* initially bare TiN(100), then modified (N replaced by 3 Cl: 2.8 per nm²), recoil ejection of TiCl4 from the surface, kick along the outward normal to the group TiCl4 as a whole with ligands that it shared with its neighbours, which has 1 Ti-N and 4 Cl-Ti bonds to the surface and whose Ti lies 0.48 Å below the highest atom, 0.71 nm² cell at 0 K: DFT (r2SCAN) pre-kick Ti-N surface-attachment bond length 1.98 Å, mean d_Cl-Ti to the surface prior to the kick 2.50 Å, pre-kick mean Ti-Cl bond length in the group 2.38 Å, net Bader (AIM) charge on the group in the pre-recoil state -0.87 e, Bader effective charge of the struck titanium atom before momentum transfer 1.74 e, mean Bader charge ⟨q_N⟩ of its bonding partners before the recoil -1.85 e